We ran HSE06 on VB3 (R-3m) and found that its atomic volume is 8.2 A^3/atom.
When GaBAs2 (P3m1) (+2.4% biaxial strain in the (0001) plane) is calculated with PBEsol, the atomic volume is 18.7 A^3/atom.
We ran MS0 on AlGaPt2Sr (I-4m2) and found that its atomic volume is 19.7 A^3/atom.
When VNb3O10 (P1) is calculated with PBEsol, the E_f is -2.53 eV per atom.
We ran PBEsol on Au2MgGeS2Se2 (C2) and found that its hole effective mass (harmonic mean over directions) is 0.335 m_0, its G_H is 11.32 GPa, its Young's modulus E in the Hill approximation is 28.75 GPa, its VRH Poisson's ratio is 0.270 and its aggregate compressional wave velocity V_P is 2.376 km/s.
We ran WC on RuNbGe (P-6m2) and found that its atomic volume is 15.2 A^3/atom.
When HfSeH2 (R-3m) is calculated with PET-OMAD-S+D3(BJ) (machine-learned potential), the E_f is -0.81 eV per atom.
We ran r2SCAN on InPd2F8 (C2/m) and found that its distance from indium to the closest atom in its first coordination shell is 2.064 Å and its longest center-to-vertex distance in the In coordination polyhedron is 2.088 Å.